## PdSnF6 [Fm-3m, no. 225]
r²SCAN results
largest local moment: 1.46 μ_B
μ_0M_s: 0.00 T
energy of the lowest non-ferromagnetic order relative to the ferromagnetic state: -35.8 meV per magnetic atom

## Sc3Cr2Si3 [Cmcm, no. 63]
r²SCAN results
cell volume per atom: 17.4 A^3/atom

## Cs2CuO2 [Immm, no. 71]
r²SCAN results
density ρ: 6.07 g/cm3
energy of cohesion: 3.14 eV/atom

## Cs6V2Cl7F5 [P4/mmm, no. 123]
r2SCAN+U results
cell volume per atom: 26.7 A^3/atom

## Lu5B3O12 [P6_3/m, no. 176]
PBE0 results
cell volume per atom: 11.1 A^3/atom

## YBiThO6 [Imm2, no. 44]
r²SCAN results
density ρ: 8.65 g/cm3
energy above the convex hull of competing phases: 135 meV/atom
energy of cohesion: 6.00 eV/atom

## KMoBr4 [Cmcm]
r2SCAN+rVV10 results
density ρ: 3.99 g/cm3
energy of cohesion: 3.21 eV/atom

## NaLu3O5 [Cm, no. 8]
r2SCAN+rVV10 results
cell volume per atom: 13.7 A^3/atom

## titanium monoarsenide (TiAs) [P6_3/mmc, no. 194]
r²SCAN results
formation energy per atom: -1.06 eV/atom

## ScOsPdAl [F-43m, no. 216]
r²SCAN results
formation energy per atom: -0.69 eV/atom

## Ca2TiO4 [Fd-3m, no. 227]
HSE06 results
cell volume per atom: 13.4 A^3/atom

## Cs2MgSiTe4 [I-42m, no. 121]
r2SCAN+rVV10 results
net magnetization: 0.00 μ_B/atom